First-principles data

With band alignment (HSE06, as a correction to r2SCAN+rVV10), we obtain for the (0001) surface of ilmenite CdTiO3 in R-3 (remark: about 1.0 eV more on a face of like energy) a HSE06 valence band offset (hole barrier) from CdTe at the most stable surface of 0.88 eV.